Simulation summary

Q: What does r2SCAN give for Al6SnO11 [C2/m]?
A: The crystal density is 4.16 g/cm³, the signed distance to the hull of all other phases (positive above) is 98 meV/atom and the E_coh per atom is 6.08 eV/atom.

Task: estimate the r2SCAN result for hexagonal Al8ScTh3 [No. 191].
Answer: crystal density 5.84 g/cm³, signed distance to the hull of all other phases (positive above) 82 meV/atom, E_coh per atom 4.64 eV/atom and density of states at the Fermi level 0.43 per eV per atom

Q: What does r2SCAN give for NaTa3N4 [P-3m1]?
A: The crystal density is 11.55 g/cm³, the signed distance to the hull of all other phases (positive above) is 176 meV/atom, the E_coh per atom is 6.57 eV/atom and the density of states at the Fermi level is 0.04 per eV per atom.

Task: estimate the r2SCAN result for orthorhombic Al7Ga8Ge2SiAs14 [No. 42].
Answer: crystal density 4.49 g/cm³, signed distance to the hull of all other phases (positive above) 33 meV/atom, E_coh per atom 3.58 eV/atom and density of states at the Fermi level 0.17 per eV per atom

Q: What does r2SCAN give for Nb5Si2S4 [I4/mcm]?
A: The crystal density is 4.48 g/cm³, the signed distance to the hull of all other phases (positive above) is 271 meV/atom, the E_coh per atom is 5.66 eV/atom and the density of states at the Fermi level is 0.48 per eV per atom.

Q: What does r2SCAN give for Ca2NiTeO6 [P21/c]?
A: The crystal density is 5.20 g/cm³, the signed distance to the hull of all other phases (positive above) is -12 meV/atom and the E_coh per atom is 4.96 eV/atom.

Q: What does r2SCAN give for orthorhombic TlTi6B11 [No. 65]?
A: The crystal density is 5.66 g/cm³, the signed distance to the hull of all other phases (positive above) is 33 meV/atom, the E_coh per atom is 6.46 eV/atom and the density of states at the Fermi level is 0.15 per eV per atom.

Task: estimate the r2SCAN result for tetragonal SnPt8 [No. 139].
Answer: crystal density 19.75 g/cm³, signed distance to the hull of all other phases (positive above) 5 meV/atom, E_coh per atom 5.58 eV/atom and density of states at the Fermi level 1.00 per eV per atom

Q: What does r2SCAN give for cubic CoLiGe2 [No. 225]?
A: The crystal density is 6.93 g/cm³, the signed distance to the hull of all other phases (positive above) is 165 meV/atom, the E_coh per atom is 3.55 eV/atom and the density of states at the Fermi level is 0.37 per eV per atom.

Task: estimate the r2SCAN result for orthorhombic YSe2 [No. 71].
Answer: crystal density 5.29 g/cm³, signed distance to the hull of all other phases (positive above) 34 meV/atom and E_coh per atom 4.87 eV/atom

Task: estimate the r2SCAN result for orthorhombic Ga3InGe2S2 [No. 17].
Answer: crystal density 4.72 g/cm³, signed distance to the hull of all other phases (positive above) 33 meV/atom and E_coh per atom 3.42 eV/atom

Task: estimate the r2SCAN result for orthorhombic Ti3Lu2Rb2O10 [No. 61].
Answer: crystal density 6.18 g/cm³, signed distance to the hull of all other phases (positive above) 15 meV/atom and E_coh per atom 6.36 eV/atom

Q: What does r2SCAN give for monoclinic Co7GeSi17 [No. 11]?
A: The crystal density is 4.71 g/cm³, the signed distance to the hull of all other phases (positive above) is 38 meV/atom, the E_coh per atom is 4.95 eV/atom and the density of states at the Fermi level is 0.27 per eV per atom.

Q: What does r2SCAN give for Ti2GeC MAX phase [No. 194]?
A: The crystal density is 5.63 g/cm³, the signed distance to the hull of all other phases (positive above) is -3 meV/atom, the E_coh per atom is 6.10 eV/atom and the density of states at the Fermi level is 0.39 per eV per atom.
In experiments on Ti2GeC (P63/mmc), the density is 5.68 g/cm³ (theoretical density from lattice parameters).

Q: What does r2SCAN give for monoclinic Zn7GeF16 [No. 5]?
A: The crystal density is 4.91 g/cm³, the signed distance to the hull of all other phases (positive above) is 48 meV/atom and the E_coh per atom is 3.68 eV/atom.

Task: estimate the r2SCAN result for tetragonal IrZr3 [No. 121].
Answer: crystal density 9.30 g/cm³, signed distance to the hull of all other phases (positive above) 1 meV/atom, E_coh per atom 6.62 eV/atom and density of states at the Fermi level 1.00 per eV per atom

Task: estimate the r2SCAN+U+rVV10 result for CoPO2Cl3 [P21/c].
Answer: crystal density 2.70 g/cm³ and signed distance to the hull of all other phases (positive above) 102 meV/atom

Task: estimate the r2SCAN result for Cs2K3Li3BaMgNi2As4S4 [P-1].
Answer: crystal density 3.65 g/cm³, signed distance to the hull of all other phases (positive above) 47 meV/atom and E_coh per atom 3.35 eV/atom

Q: What does r2SCAN give for tetragonal FeCaO4 [No. 141]?
A: The crystal density is 3.27 g/cm³, the signed distance to the hull of all other phases (positive above) is 77 meV/atom and the E_coh per atom is 4.84 eV/atom.

Q: What does r2SCAN give for tetragonal CdBaO [No. 129]?
A: The crystal density is 6.68 g/cm³, the signed distance to the hull of all other phases (positive above) is 103 meV/atom, the E_coh per atom is 3.72 eV/atom and the density of states at the Fermi level is 0.16 per eV per atom.

Task: estimate the r2SCAN result for monoclinic Ba2CaB2O6 [No. 12].
Answer: crystal density 4.70 g/cm³, signed distance to the hull of all other phases (positive above) -30 meV/atom and E_coh per atom 6.33 eV/atom

Q: What does r2SCAN+U+rVV10 give for TlCu5O3 [P-3m1]?
A: The crystal density is 6.91 g/cm³.

Task: estimate the r2SCAN result for L12 Pt3Lu.
Answer: crystal density 18.98 g/cm³, signed distance to the hull of all other phases (positive above) -173 meV/atom, E_coh per atom 6.46 eV/atom and density of states at the Fermi level 0.74 per eV per atom

Task: estimate the r2SCAN result for tetragonal Zn6Ni8Te [No. 123].
Answer: crystal density 8.79 g/cm³, signed distance to the hull of all other phases (positive above) 74 meV/atom, E_coh per atom 3.39 eV/atom and density of states at the Fermi level 0.41 per eV per atom